Calculated properties

Calculations on ζ′-Au₅Sn with r2SCAN+SOC yield a density of states within about 0.4 eV of the Fermi energy of 0.277 states/eV per atom. Calculations on an O substitutional on N in Ba₈AuN₂ (P1̄, triclinic) (substituted fraction x = 1/6) with PBEsol yield a density of states within about 0.4 eV of the Fermi energy of 0.971 states/eV per atom. Calculations on a neutral missing Mo atom in MoSiC₂ (P4̄m2, tetragonal) (cell size N_atoms = 32) with r2SCAN yield a density of states within about 0.4 eV of the Fermi energy of 0.520 states/eV per atom. Calculations on a neutral missing Zn atom in Y₄ZnN₃ (P6₃/mmc, hexagonal) (cell size N_atoms = 48) with PBEsol yield a density of states within about 0.4 eV of the Fermi energy of 0.435 states/eV per atom. With PBEsol, we obtain for an Ag substitutional on Mg in MgRh₂In (Fm3̄m, cubic) (with 12.5% silver) a density of states within about 0.4 eV of the Fermi energy of 0.426 states/eV per atom. With PBEsol, we obtain for a neutral B interstitial defect in ZrCuAl (P6̄m2, hexagonal) (cell size N_atoms = 36) a density of states within about 0.4 eV of the Fermi energy of 0.581 states/eV per atom. Calculations on a Sb substitutional on Si (next to 3 Hf and 6 Pt) in Hf₃Pt₄Si₄ (C2/m, monoclinic) (substituted fraction x = 1/12) with r2SCAN yield a density of states within about 0.4 eV of the Fermi energy of 0.309 states/eV per atom. Calculations on a neutral Sn vacancy (site 4 of 4) in SrY2Sn9 (P4/mmm) (24-atom cell) with PBEsol yield a density of states within about 0.4 eV of the Fermi energy of 0.493 states/eV per atom.